Computed values

We ran r²SCAN+rVV10 on the etch step Br2(g) → Br (on a further Si) + Br (on a further Si), with the surface's Si-Si parted, and Si-H formed (the first reaction of Br2 near the Ge-Si back bond of (*Si)GeBr3) on Si(111) with a single hydrogen atom chemisorbed on each first-layer silicon atom (in-plane cell area of 1.15 nm²) and found that its change in the cell's outward dipole (at the transition state, from the surface before the step) is -0.53 e Å, its Hirshfeld charge of the reacting Si atom (at the transition state) is 0.01 e, its Hirshfeld charge of the reacting Ge atom (at the transition state) is 0.24 e and its change in the cell's outward dipole (with the products adsorbed, from the surface before the step) is -0.32 e Å.